L12 TiCo3, at 8 GPa | DFT-PBEsol (remark: doubtful) | net moment: 0.11 μB/atom